Simulation summary

- oxygen vacancy (V_O) in the vicinity of the β-Ga$_2$O$_3$(-201)/amorphous Al$_2$O$_3$ interface, z = 1.1 Å into amorphous Al$_2$O$_3$, with z = 0 at interface 1: r²SCAN (remark: one site in one model; a metastable level in HSE06; the same calculation in HSE06 missed its lab check) (+1/0) CTL referenced to the VBM of β-Ga$_2$O$_3$ 2.52 eV